compound, system, method, remark, result
N_O in amorphous In-Ga-Zn-O (In:Ga:Zn = 1:1:4), "at an O site originally bonded to Zn at 1.90 Å, Zn at 1.91 Å, In at 2.07 Å, Fermi level at the conduction band minimum, against ½N2 and ½O2", HSE06, "a learned potential made the glass; not checked against measurements, and a related check on crystals missed; one site in one model; may include the glass's own relaxation; includes a lasting rearrangement of the glass", energy required to form the defect in charge state +1 5.67 eV
N_O in amorphous In-Zn oxide (In:Zn = 1:3), "at an O site originally bonded to Zn at 1.96 Å, Zn at 1.96 Å, Zn at 1.99 Å, In at 2.18 Å, Fermi level at the conduction band minimum, against ½N2 and ½O2", HSE06 (relaxed in HSE06), "a learned potential made the glass; not checked against measurements, and a related check on crystals missed; one site in one model; may include the glass's own relaxation", energy required to form the defect in charge state +1 5.61 eV; energy required to form the defect in charge state 0 4.82 eV; energy required to form the defect in charge state -1 4.29 eV
CH2CHCHCH on the Si-terminated (111) surface of C54-phase TiSi2, -, rev-vdW-DF2, this method missed its lab check; the surface itself rearranges, ΔE_form (ref. CH4(g) and H2(g)) 3.80 eV
molecule of O2 occupying an interstice in an amorphous oxide of In and Ga in the atomic ratio 1:2, "at a site beside a void where it rests at charge 0 as a triplet O2 molecule, with O bonded to no metal, and O bonded to no metal, Fermi level at the conduction band minimum, against O2 gas", r2SCAN, "a learned potential made the glass; not checked against measurements, and a related check on crystals missed; without dispersion; one site in one model; includes a lasting rearrangement of the glass", energy required to form the defect in charge state -1 0.43 eV; energy required to form the defect in charge state -2 0.13 eV